Simulation summary

Within DFT (r2SCAN), YZr3Ir2 (Fd-3m) is found to have a second-highest principal plasma energy divided by the highest of 1, an integrated solar absorptance A_sol of an optically flat surface of 41 %, a daylight transmittance at a film thickness of 10 nm of 17 %, a plasmonic quality factor −ε_1/ε_2 at 633 nm of 0.00, an optical reflectance for 633 nm light of 57 % and a ΔR between polarizations at 633 nm of 0 points.